Calculated properties

With PBEsol, we obtain for trigonal Au$_{3}$Sn$_{2}$Cu$_{2}$Al$_{2}$ [P3m1] a ΔE$_{f}$ of -0.1 eV per atom.
Calculations on AlInAs2 [P-3m1] with rVV10 yield a ΔE$_{f}$ of 0.0 eV per atom.